First-principles data

| Crystal | Case | Theory | Remark | Result |
|---|---|---|---|---|
| reaction Co(tmeda)Cl2* → CoCl2* + tmeda* on Si-terminated CoSi2(111) | tmeda: tetramethylethylenediamine | RPBE//rev-vdW-DF2 | the barrier may be far too high, as the path may not begin at the reactant's lowest pose; only an estimate, as no saddle converged | intrinsic activation energy of the surface step, from the adsorbed reactant 0.72 eV; transition-state level on the energy profile, with the gas-phase reactant as zero 0.38 eV |
| the reaction Al(CH3CH(CH2)CH3)Cl* → AlCl* + CH3CH(CH2)CH3* on Al-terminated γ-TiAl(110) | - | RPBE//rev-vdW-DF2 | - | intrinsic activation energy of the surface step, from the adsorbed reactant 0.43 eV |